Simulation summary

Compound; Space group; System; Method; Remark; Result
lone Pt adatom on a coherently strained 2 ML Pt overlayer on Ru(0001); -; -; DFT (PBEsol); "not checked against measurements; the added element's arrangement is assumed"; surface migration energy by the hopping mechanism, easiest direction 0.256 eV
unsupported (010) nanosheet comprising 6 cationic layers of m-ZrO2 (P21/c); -; surface loading of 1 H2O for every 27 Å² of each face; r2SCAN on r2SCAN+rVV10 geometries; not checked against measurements; E_rel w.r.t. monoclinic P21/c bulk and H2O(g) at 0 K 173.4 meV per cation
MoSi2; I4/mmm; vacancy-assisted Cu migration, on the Mo sublattice, in a pair with one Mo vacancy; optB86b-vdW on r2SCAN geometries; "not checked against measurements; an upper bound; activation energies built on it missed their lab check"; "in-plane migration barrier, (001) plane 5.90 eV; Em (3D), upper bound 6.43 eV; maximum saddle-point energy of the dopant-moving jumps, with the lowest dopant–vacancy pair as zero 2.41 eV"
Ta; Im-3m; Cl trapped at a vacancy; RPBE on rescaled r2SCAN geometries; not checked against measurements; "log10 of the vacancy-to-host-atom ratio at which half of the chlorine is trapped at 100 °C -42.9; log10 of the vacancy-to-host-atom ratio at which half of the chlorine is trapped at 400 °C -24.1; log10 of the vacancy-to-host-atom ratio at which half of the chlorine is trapped at 800 °C -15.5"
amorphous Al2O3 with 7.2 OH per 100 Å² of surface; -; "reaction [C4H9O3P]H* + HfCl4 → [C4H9O3P]HfCl3* + HCl at a full inhibitor layer of butylphosphonic acid (bound by BuPO3H2 + OH* → PC4H10O3* + H2O; 5.4 per nm²), less one molecule per cell,, in-plane cell area 1.11 nm², pressure of the gas 10 Pa"; transition-state theory on r2SCAN+rVV10; "not checked against measurements; a chelated product may be lower; one patch of a glass that a learned potential made; the reference layer relaxed to a lower form; the slab has a lower form; with estimated vibrations"; log10 of the reverse rate constant in s⁻¹ at 250 °C 11.4
dissociative (e,2e) reaction of gas-phase AuCl(NH3) leading to neutral Au(NH3) and the Cl⁺ ion; -; -; PBE0-D3(BJ)//ωB97X-D3(BJ); not checked against measurements; thermodynamic threshold energy at 0 K 17.33 eV
elementary step Al(Me-amd)(CH3)* → Al(CH3)* + Me-amd* on the Al/Rh-terminated RhAl (110) facet; -; Me-amd: N,N'-dimethylacetamidinate; harmonic transition-state theory on r2SCAN+rVV10//rev-vdW-DF2; the same calculation in rev-vdW-DF2 missed its lab check on barriers; "log10 of the forward rate coefficient in s⁻¹ at 200 °C 8.4; log10 of the forward rate coefficient in s⁻¹ at 300 °C 9.0; log10 of the forward rate coefficient in s⁻¹ at 400 °C 9.3; log₁₀(k_−1/s⁻¹), reverse step, per site with θ = 1 for each reacting adsorbate, T = 300 °C 9.3"
individual Rh ad-atom on Rh(111) whose topmost layer has one in four atoms replaced by Ag; -; -; DFT (PBEsol); "functionals disagree on its spin; the added element's arrangement is assumed"; "adatom–Rh bond length (shortest) at the lowest-barrier diffusion transition state 2.30 Å; perpendicular height at the transition state for the most favourable hop, referenced to the clean surface's highest atom 1.66 Å; QTAIM (Bader) charge at the saddle point of the lowest-barrier hop 0.02 e; magnitude of the Hirshfeld atomic spin population N↑ − N↓ of the adatom at the easiest hop's saddle point 0.54 μB"
MnP-type IrSi; Pnma; -; r2SCAN meta-GGA; "not checked against measurements; the lattice has imaginary phonons at 295 K in one or more functionals"; "Si-s fraction of the projected DOS at the Fermi energy 4 %; percentage Si p character of the projected density of states at the Fermi level 19 %; Si d contribution to the projected density of states at the Fermi level 1 %; Ir-s fraction of the projected DOS at the Fermi energy 3 %; percentage Ir p character of the projected density of states at the Fermi level 2 %; Ir d contribution to the projected density of states at the Fermi level 71 %"
HfO2 (polar orthorhombic Pca2₁) doped with Ca on 3.12% of the cation sublattice and charge-balanced by vacancies on 1.56% of O sites; -; (111) film, εxx = εyy = -3%, single SQS cell (Hf31CaO63), lowest unconstrained switching pathway found, 32 f.u. switched; HSE06 on r2SCAN+rVV10 geometries; "not checked against measurements; the path passes a structure below both polar states"; polarisation switching barrier 24.3 meV per formula unit
amorphous SiO2 with 4.1 OH per 100 Å² of surface; -; "RuO4 adsorbed on a full inhibitor layer of acetic acid (bound by AcOH + OH* → C2H3O2* + H2O; 3.4 per nm²), supercell area of 1.45 nm²"; rev-vdW-DF2//r2SCAN+rVV10; "not checked against measurements; one patch of a glass that a learned potential made; the slab has a lower form"; adsorption energy of the intact molecule, negative when bound -0.44 eV
amorphous InGaZnO4 network; -; reaction Ga-O + HF → Ga-F + H-O of one molecule with one Ga-O bond, Ga–O scission at a site chosen as representative, 1.9 Å bond, target Ga bound to 5 O, leaving-group O shared by 1 Ga and 3 In at 95°, 97° and 134° to the cleaved bond; PBE0-D3(BJ) on r2SCAN+rVV10 geometries; "the same calculation in r2SCAN+rVV10 missed its lab check on reaction energies; a learned potential made the glass; other bonds change too; the search is unsure in glasses with a metal; the molecule falls apart with no barrier; the attacked bond doesn't fully break"; net reaction energy E_rxn (reference: molecule in vacuum and empty glass matrix, negative values favorable) 0.14 eV